1. gaseous Zn(acac)⁻, singlet, anion of: (acetylacetonato)zinc: ωB97X-D3(BJ) Zn–O interatomic distance (central atom to ligand) 2.405 Å, O-Zn-O bond angle 75 °
2. second intermediate in the aqueous cleavage of the Zn-O bond of Zn(OH)(H2O)2-OIn(OH)2(H2O) (a cluster model of an oxide of In, Ga, Zn or Sn, such as IGZO or ITO) by HF2⁻, 3 further explicit waters, etchant at 1 mol/L, a path on which the metal first binds the new group; at this point: with the bond whole and a new group other than water on the metal: B3LYP-D4/C-PCM interatomic distance r(Zn-O) for the bond to the departing group 1.967 Å
3. the third transition state in the aqueous cleavage of the Zn-O bond of Zn(OH)(H2O)2-OZn(OH)(H2O)2 (a cluster model of an oxide of In, Ga, Zn or Sn, such as IGZO or ITO) by H2PO4⁻, 3 further explicit waters, etchant at 1 mol/L, a path on which the metal first binds the new group; at this point: Zn-O breaks: B3LYP-D4/C-PCM interatomic distance r(Zn-O) for the bond to the departing group 2.761 Å, magnitude of the imaginary wavenumber 90 cm^-1
4. second intermediate in the aqueous cleavage of the Zn-O bond of Zn(OH)(H2O)2-OSn(OH)3 (a cluster model of an oxide of In, Ga, Zn or Sn, such as IGZO or ITO) by oxalic acid, 3 further explicit waters, etchant at 1 mol/L, a path on which the metal first binds the new group; at this point: with the bond whole and a new group other than water on the metal: B3LYP-D4/C-PCM interatomic distance r(Zn-O) for the bond to the departing group 2.057 Å